Calculated properties

vdW-DF-cx gives orthorhombic FeIn2 (space group Fmmm) (remark: not the ground state) a density of states within about 0.4 eV of the Fermi level of 0.732 states/eV per atom and a largest spin moment on one atom of 1.846 μB. DFT-HSE06 predicts that orthorhombic CoPd5 (space group Cmmm) has a density of states within about 0.2 eV of the Fermi level of 0.398 states/eV per atom, a spin polarisation near the Fermi level of -50.12 % and a largest spin moment on one atom of 2.599 μB.